Calculated properties

Q: What does r2SCAN with semicore states give for a Ga atom (bonded to 4 O at 1.81 to 1.91 Å) (the 3rd highest in coupling of 3 such) in a-InGaZnO₄ at a low density of 4.75 g/cm³ (defect-free, melt-quenched sample 6) (remark: such values missed their lab check; a learned potential made the glass)?
A: The C_Q (e²qQ/h) of ⁷¹Ga is -16.7 MHz.

Q: What does HSE06 on r2SCAN geometries give for a Ga atom (with a share of the trapped electrons; neighbours O at 1.87 and 1.94 Å; nearest metal Ga at 2.49 Å; 3.2 Å from the defect) at interstitial H (charge -1; as a hydroxyl; nearest metals Ga at 2.4 Å, Ga at 2.4 Å, Ga at 2.8 Å, Ga at 3.2 Å and Ga at 3.4 Å) in amorphous Ga2O3 (remark: such values missed their lab check; a learned potential made the glass; metals trap two of the electrons, and in HSE06 such forms are almost never as stable as charge +1; includes a lasting rearrangement of the glass)?
A: The C_Q (e²qQ/h) of ⁷¹Ga is 47.7 MHz and the η_Q is 0.89.

Task: estimate the LAK on r2SCAN geometries result for a Ga atom (bonded to 5 O; 2.57 Å from the defect) at an O vacancy (charge +2; the missing O was bonded to 1 In and 2 Ga; nearest metals Ga at 2.3 Å, Ga at 2.3 Å, Ga at 2.6 Å, Ga at 2.8 Å and In at 3.1 Å) in amorphous In-Ga mixed oxide with a molar In-to-Ga ratio of 1:1 (remark: such values missed their lab check; a learned potential made the glass).
Answer: C_Q (e²qQ/h) of ⁷¹Ga -23.8 MHz

Q: What does r2SCAN give for a Ga atom (neighbours O at 1.88, 1.92, 1.97 and 1.98 Å; H at 1.78 Å; nearest metal Zn at 3.04 Å; 1.78 Å from the defect) at interstitial H (charge -1; as H on metal; nearest metals Ga at 1.8 Å, In at 2.0 Å, Zn at 2.5 Å, In at 3.1 Å and Ga at 3.2 Å) in amorphous indium gallium zinc oxide with an atomic ratio of In:Ga:Zn = 2:1:1 (remark: such values missed their lab check; a learned potential made the glass; usually not the lowest form at this charge; the sign means little, as η is near 1)?
A: The C_Q (e²qQ/h) of ⁷¹Ga is 2.6 MHz and the η_Q is 0.98.

Task: estimate the HSE06 on r2SCAN geometries result for a Ga atom (bonded to 4 O at 1.78 to 1.91 Å) in amorphous indium gallium zinc oxide with an atomic ratio of In:Ga:Zn = 4:2:3 (defect-free, melt-quenched sample 5) (remark: such values missed their lab check; a learned potential made the glass; the sign means little, as η is near 1).
Answer: C_Q (e²qQ/h) of ⁷¹Ga -24.4 MHz

Q: What does LAK on r2SCAN geometries give for a Ga atom (bonded to 4 O at 1.79 to 1.88 Å) (the higher in coupling of 2 such) in amorphous indium gallium zinc oxide with an atomic ratio of In:Ga:Zn = 2:3:1 (defect-free, melt-quenched sample 2) (remark: such values missed their lab check; a learned potential made the glass)?
A: The C_Q (e²qQ/h) of ⁷¹Ga is -23.0 MHz.

Task: estimate the r2SCAN result for a Ga atom (with a share of the trapped electrons; neighbours O at 1.88, 1.88 and 1.92 Å; nearest metal In at 2.68 Å; 1.49 Å from the defect) at an O vacancy (charge 0; the missing O was bonded to 2 In and 2 Ga; nearest metals Ga at 1.5 Å, In at 1.9 Å, In at 2.3 Å, Ga at 2.5 Å and Ga at 3.4 Å) in amorphous In-Ga mixed oxide with a molar In-to-Ga ratio of 1:2 (remark: such values missed their lab check; a learned potential made the glass; the sign means little, as η is near 1).
Answer: C_Q (e²qQ/h) of ⁷¹Ga 15.8 MHz and η_Q 0.92

Task: estimate the LAK on r2SCAN geometries result for a Ga atom (bonded to 4 O at 1.86 to 1.89 Å) in amorphous Ga-Zn mixed oxide with a molar Ga-to-Zn ratio of 2:1 (defect-free, melt-quenched sample 1) (remark: such values missed their lab check; a learned potential made the glass).
Answer: C_Q (e²qQ/h) of ⁷¹Ga -13.2 MHz

Task: estimate the HSE06 on r2SCAN geometries result for a Ga atom (neighbours O at 1.85, 1.91, 1.94 and 1.96 Å; H at 1.69 Å; nearest metal Ga at 2.85 Å; 1.69 Å from the defect) at interstitial H (charge -1; as H on metal; nearest metals Ga at 1.7 Å, In at 1.9 Å, In at 3.0 Å, Ga at 3.0 Å and In at 3.2 Å) in amorphous indium gallium zinc oxide with an atomic ratio of In:Ga:Zn = 2:1:2 (remark: such values missed their lab check; a learned potential made the glass; usually not the lowest form at this charge).
Answer: C_Q (e²qQ/h) of ⁷¹Ga 10.3 MHz and η_Q 0.10

Task: estimate the LAK on r2SCAN geometries result for a Ga atom (bonded to 5 O; 3.55 Å from the defect) at interstitial H (charge -1; as a hydroxyl; nearest metals Ga at 2.4 Å, Ga at 2.7 Å, In at 2.7 Å, Ga at 2.9 Å and Ga at 3.6 Å) in amorphous In-Ga mixed oxide with a molar In-to-Ga ratio of 1:5 (remark: such values missed their lab check; a learned potential made the glass; metals trap two of the electrons, and in HSE06 such forms are almost never as stable as charge +1; includes a lasting rearrangement of the glass).
Answer: C_Q (e²qQ/h) of ⁷¹Ga -10.7 MHz

Task: estimate the LAK on r2SCAN geometries result for a Ga atom (bonded to 4 O; 3.85 Å from the defect) at an O vacancy (charge 0; the missing O was bonded to 3 In and 1 Ga; nearest metals In at 1.3 Å, Ga at 2.0 Å, In at 2.4 Å, In at 2.5 Å and Zn at 3.1 Å) in amorphous indium gallium zinc oxide with an atomic ratio of In:Ga:Zn = 1:2:1 (remark: such values missed their lab check; a learned potential made the glass).
Answer: C_Q (e²qQ/h) of ⁷¹Ga 13.0 MHz

Q: What does LAK on r2SCAN geometries give for a Ga atom (bonded to 4 O at 1.80 to 1.88 Å) (the lower in coupling of 2 such) in amorphous indium gallium zinc oxide with an atomic ratio of In:Ga:Zn = 1:3:2 (defect-free, melt-quenched sample 5) (remark: such values missed their lab check; a learned potential made the glass)?
A: The C_Q (e²qQ/h) of ⁷¹Ga is -17.2 MHz.

Task: estimate the HSE06 on r2SCAN geometries result for a Ga atom (bonded to 5 O; 3.54 Å from the defect) at interstitial H (charge -1; as H on metal; nearest metals Ga at 1.6 Å, In at 2.2 Å, Zn at 2.5 Å, In at 3.4 Å and Ga at 3.5 Å) in amorphous indium gallium zinc oxide with an atomic ratio of In:Ga:Zn = 1:1:4 (remark: such values missed their lab check; a learned potential made the glass; usually not the lowest form at this charge; includes a lasting rearrangement of the glass).
Answer: C_Q (e²qQ/h) of ⁷¹Ga 15.8 MHz